DFT results

Q: What does RPBE ΔSCF on r2SCAN+rVV10 geometries give for a surface Co atom (bonded to 9 Co, and to N of the adsorbate; 0.4 Å above the adsorbate-free surface's top heavy atom) beside intact adsorbed SiMe3(NMe2) on clean (0001) surface of cobalt (surface coverage 1.19 nm⁻²) (remark: its lab check passed, but had no case like this; about the mean of a spin-split line)?
A: The binding energy offset of the cobalt 2p3/2 photoemission peak from the substrate's own peak is -0.22 eV.